Computed values

Calculations on an O atom (bonded to 3 In and 1 Zn; 3.90 Å from the defect) at interstitial H (charge +1; as a hydroxyl; nearest metals Zn at 2.6 Å, Zn at 2.6 Å, Zn at 2.7 Å, In at 2.9 Å and Ga at 3.1 Å) in amorphous InGaZnO4 cooled from the melt at 270 K/ps with LAK on r2SCAN geometries (remark: such values missed their lab check; a learned potential made the glass) yield a C_Q (e²qQ/h) of ¹⁷O of -2.98 MHz.